GaPd3Ba4 [Pmm2]
functional: DFT-r2SCAN
Ba-5d N(EF) per eV per Ba atom: 0.54
Pd-4d N(EF) per eV per Pd atom: 0.13
Ga-4s N(EF) per eV per Ga atom: 0.021
Ga-4p N(EF) per eV per Ga atom: 1.16

La3Ge3Si2 [Cmcm]
functional: DFT-r2SCAN
La-5d N(EF) per eV per La atom: 0.54
La-4f N(EF) per eV per La atom: 0.12
Ge-4s N(EF) per eV per Ge atom: 0.078
Ge-4p N(EF) per eV per Ge atom: 0.28
Si-3p N(EF) per eV per Si atom: 0.21

rocksalt PrO
functional: DFT-r2SCAN
Pr-5d N(EF) per eV per Pr atom: 0.68
O-2p N(EF) per eV per O atom: 0.084

Au2Ag3Y2 [Cmmm]
functional: DFT-r2SCAN
Y-4d N(EF) per eV per Y atom: 0.68
Ag-4d N(EF) per eV per Ag atom: 0.041
Au-5d N(EF) per eV per Au atom: 0.049

TiRhPtIn [I-4m2]
functional: DFT-r2SCAN
Ti-3d N(EF) per eV per Ti atom: 0.41
Rh-4d N(EF) per eV per Rh atom: 0.20
Pt-5d N(EF) per eV per Pt atom: 0.12
In-5s N(EF) per eV per In atom: 0.003
In-5p N(EF) per eV per In atom: 0.12

InAu10Ba [Pmmm]
functional: DFT-r2SCAN
Ba-5d N(EF) per eV per Ba atom: 0.38
Au-5d N(EF) per eV per Au atom: 0.10
In-5s N(EF) per eV per In atom: 0.16
In-5p N(EF) per eV per In atom: 0.80

Al2Pd5ScY2 [P4/mbm]
functional: DFT-r2SCAN
Y-4d N(EF) per eV per Y atom: 0.76
Sc-3d N(EF) per eV per Sc atom: 0.69
Pd-4d N(EF) per eV per Pd atom: 0.27
Al-3p N(EF) per eV per Al atom: 0.53

Ru2YCaSi2 [P4mm]
functional: DFT-r2SCAN
Ca-3d N(EF) per eV per Ca atom: 0.51
Y-4d N(EF) per eV per Y atom: 0.81
Ru-4d N(EF) per eV per Ru atom: 0.44
Si-3p N(EF) per eV per Si atom: 0.28

GaFe14Mn [Cmmm]
functional: DFT-r2SCAN
Mn-3d N(EF) per eV per Mn atom: 0.95
Fe-3d N(EF) per eV per Fe atom: 0.64
Ga-4s N(EF) per eV per Ga atom: 0.060
Ga-4p N(EF) per eV per Ga atom: 0.23

Au8Ge3Bi3 [C2/m]
functional: DFT-r2SCAN
Au-5d N(EF) per eV per Au atom: 0.11
Ge-4s N(EF) per eV per Ge atom: 0.086
Ge-4p N(EF) per eV per Ge atom: 0.48
Bi-6s N(EF) per eV per Bi atom: 0.023
Bi-6p N(EF) per eV per Bi atom: 0.67

Pd12Mg3Y [P4/mmm]
functional: DFT-r2SCAN
Y-4d N(EF) per eV per Y atom: 0.46
Pd-4d N(EF) per eV per Pd atom: 0.83

Mg2SrBa6 [C2/m]
functional: DFT-r2SCAN
Ba-5d N(EF) per eV per Ba atom: 0.77
Sr-4d N(EF) per eV per Sr atom: 0.68